formula & symmetry & system & functional & remark & result \\
\hline
NbTaMo$_{2}$Si$_{4}$ & Pmmm, orthorhombic & - & DFT-PBEsol & - & mean atomic volume 14.8 Å³ per atom \\
Mo2SSe3 & P3m1 & -0.75% biaxial strain in the (0001) plane & PBE+D3(BJ) & - & perpendicular strain ε$_{⊥}$ along the (0001) normal 0.289 % \\
AuCuSn$_{8}$ & C222, orthorhombic & - & PBE+D3(BJ) & - & mean atomic volume 24.9 Å³ per atom \\
Mg3GaAlO6 & R3m & +1.5% uniaxial strain along [0001], other dimensions held & r2SCAN+rVV10 & - & electron effective mass 0.36 m0 \\
In$_{6}$AsPO$_{8}$ & P23, cubic & - & DFT-PBEsol & - & calculated lowest direct bandgap 0.316 eV \\
Cr$_{3}$Mn$_{3}$Bi$_{2}$ & P-6m2, hexagonal & - & LAK & doubtful & calculated band gap E$_{g}$ 0.00 eV \\
Ca2SbI & P3m1 & - & DFT-PBEsol & - & lowest Γ-point phonon frequency excluding acoustic modes (imaginary reported as negative) 50.50 cm-1 \\
AlGaP2 & P3m1 & - & DFT-PBE & - & hole effective mass m$_{h}$* harmonically averaged over directions 0.313 m0 \\
SnSiO$_{4}$ & P2$_{1}$, monoclinic & - & DFT-PBE & - & mean atomic volume 18.5 Å³ per atom \\
Cd$_{3}$SSe$_{2}$ & I-4m2, tetragonal & - & DFT-r2SCAN & - & C$_{33}$ 65.90 GPa; C$_{44}$ 23.11 GPa; ν$_{VRH}$ 0.369; polycrystalline P-wave velocity 3.794 km/s; isotropic aggregate V$_{S}$ 1.728 km/s; Debye temperature from elastic wave velocities 191.7 K \\
CdMnSe$_{2}$ & Pm, monoclinic & - & DFT (LDA) & - & calculated band gap E$_{g}$ 0.80 eV \\
Nb$_{3}$TaO$_{8}$ & C222, orthorhombic & - & DFT-r2SCAN & - & longest Nb–X distance (X = first-shell neighbor) 2.229 Å \\
GeBiSbS$_{4}$ & - & two-dimensional (2D) nanosheet, under an in-plane biaxial strain of +0.5% & MACE-MPA-0 (machine-learned potential) & - & energy relative to the unstrained structure 0.317 meV/atom; average in-plane stress σ$_{2D}$ (+ tensile, − compressive) 0.519 N/m \\
NaGdGa$_{6}$ & P4/mmm, tetragonal & ε$_{biax}$ = -1.5% in the (110) plane & DFT-PBE & - & near-Fermi-level density of states (DOS, window half-width ≈ 0.2 eV) 0.493 states/eV per atom; spin polarization around the Fermi energy -5.95 %; largest local spin magnetic moment μ$_{spin}$ 6.799 μ_B; energy relative to the unstrained structure 2.753 meV/atom; mean in-plane normal stress in the tension-positive convention -1.456 GPa \\
sodium lanthanum titanate & Fm-3m, cubic & - & DFT-r2SCAN & - & calculated lowest direct bandgap 2.239 eV \\
MnVSb$_{2}$ & P-3m1, trigonal & - & PET-OMat-S (machine-learned potential) & - & K$_{0}$ 67 GPa \\
Cs$_{2}$SnCl$_{3}$I$_{3}$ & R3m, rhombohedral & - & DFT-PBE & - & mean atomic volume 41.5 Å³ per atom \\
SnCd$_{3}$Se$_{2}$Te$_{2}$ & C2/m, monoclinic & (001)-plane biaxial strain: +2%, cell clamped out of plane & DFT-PBEsol & - & near-Fermi-level density of states (DOS, window half-width ≈ 0.2 eV) 0.129 states/eV per atom; mean in-plane normal stress in the tension-positive convention 2.341 GPa \\
K$_{4}$Br$_{3}$Cl & Im-3m, cubic & - & MACE-MPA-0 (machine-learned potential) & - & formation enthalpy -1.85 eV/atom \\
Ge$_{3}$Si & P-4m2, tetragonal & ε$_{biax}$ = -1% in the (100) plane & Tersoff (force field) & - & lowest Γ-point phonon frequency excluding acoustic modes (imaginary reported as negative) 167.8 cm-1 \\
InGaSeTe & Ima2, orthorhombic & - & DFT (LDA) & doubtful: it includes the strain energy of another functional's geometry & formation enthalpy -0.36 eV/atom \\
Co$_{3}$Ni$_{4}$Cu$_{3}$ & P3m1, trigonal & ε$_{biax}$ = -1% in the (0001) plane & MACE-MPA-0 (machine-learned potential) & - & energy relative to the unstrained structure 2.800 meV/atom; mean in-plane normal stress in the tension-positive convention -4.128 GPa \\
PtZrP$_{2}$ & P4/nmm, tetragonal & - & DFT-PBEsol & - & formation enthalpy -0.86 eV/atom \\
W$_{2}$Mo$_{2}$S$_{3}$Se$_{5}$ & P3m1, trigonal & ε$_{biax}$ = +0.8% in the (0001) plane & GFN1-xTB (tight binding) & - & mean atomic volume 18.7 Å³ per atom \\
LaYRu$_{4}$Sb$_{4}$ & C2/m, monoclinic & - & DFT-PBE & - & near-Fermi-level density of states (DOS, window half-width ≈ 0.2 eV) 0.489 states/eV per atom \\
TiCoCuAl & P4mm, tetragonal & ε$_{biax}$ = -0.8% in the (001) plane & DFT-PBEsol & - & near-Fermi-level density of states (DOS, window half-width ≈ 0.2 eV) 0.693 states/eV per atom; mean Fermi velocity ⟨v$_{F}$⟩ 3.002 10⁵ m/s; energy relative to the unstrained structure 1.397 meV/atom; mean in-plane normal stress in the tension-positive convention -1.718 GPa \\
indium metal & P6$_{3}$/mmc, hexagonal & relaxed from P63/mmc & DFT (LDA) & doubtful & near-Fermi-level density of states (DOS, window half-width ≈ 0.2 eV) 0.439 states/eV per atom; mean Fermi velocity ⟨v$_{F}$⟩ 10.72 10⁵ m/s \\
BaTiO2S & Pm & -2.4% uniaxial strain along [010] & DFT-HSE06 & - & calculated lowest direct bandgap 2.777 eV \\
Ba$_{2}$AuSbS$_{4}$ & Pmmm, orthorhombic & at a pressure of 1.5 GPa & DFT-PBEsol & - & length of lattice vector a 4.135 Å; volumetric mass density 5.629 g cm⁻³; nearest-neighbor distance averaged over all atoms 2.746 Å; minimum first-shell distance around Ba 2.849 Å; volumetric strain -3.999 % \\
LiFe$_{2}$Al$_{3}$O$_{8}$ & R3m, rhombohedral & - & DFT-r2SCAN & - & magnetic moment 0.00 μB per atom \\
Pd$_{2}$GeSi & P4mm, tetragonal & +0.75% [110]/[001] shear strain & SevenNet-0 (machine-learned potential) & - & energy relative to the unstrained structure -0.018 meV/atom; stress in shear 0.032 GPa \\
TaW$_{2}$Mo & C2/m, monoclinic & C2/m site ordering, fraction of unlike pairs = 67% & DFT-r2SCAN & - & mean atomic volume 16.3 Å³ per atom \\